La2Ni2Ga in Cmmm, (110) face, 11.3 Å film by DFT-HSE06 (remark: doubtful: it includes the strain energy of another functional's geometry) → surface energy 1.1 J/m²
UNi4In in F-43m, Cd-on-In substitution, 1 in 4 by DFT (LDA) → largest spin moment on one atom 0.000 μB
Co5Al in P-62m by DFT-PBEsol → lowest optical phonon at the zone centre (negative if imaginary) 147.8 cm⁻¹
K4Sr3CdBi4 in I-42m by DFT-r2SCAN → hole mass (harmonic mean over directions) 1.452 m_e, shear modulus (Hill average) 7.65 GPa, Young's modulus (Hill average) 19.67 GPa, energy of mixing from KSrBi and KCdBi in the P4/nmm structure -3.289 meV/atom, Poisson's ratio (Hill average) 0.286, longitudinal speed of sound in a polycrystal 2.406 km/s
ThRh2B2C in I4/mmm, Ga-on-B substitution, 1 in 10 by DFT-HSE06 → substitution energy 1.9 eV
thortveitite-type indium germanate in C2/m, Si-on-Ge substitution, 1 in 6 by DFT-HSE06 → computed widest gap near the Fermi level 4.020 eV, computed gap between filled and empty levels 4.020 eV [observed: undoped In2Ge2O7 (C2/m): band gap = 4.43 eV]
Cs2UBr6 (cesium hexabromouranate(IV)) in Fm-3m, neutral Cs vacancy, 36-atom cell, from the pure elements by SOGGA (remark: doubtful: it includes the strain energy of another functional's geometry) → formation energy 2.4 eV
HfGaAl2 in I4/mmm, Si substituting for Al, 1 in 18 by optPBE-vdW (remark: doubtful: it includes the strain energy of another functional's geometry) → substitution energy 0.1 eV